DFT results

[MACE-MPA-0 (machine-learned potential)] CrFe₆Mo₂Si₃ [Immm] (remark: doubtful: the cell and its end members may not have kept one structure): energy of mixing from CrFe2Si and MoFe2Si in the Fm-3m structure = -2.195 meV/atom